Computed values

[DFT-r2SCAN] Ti5NbSn2 [P-4m2]: net magnetization = 0.57 μB per atom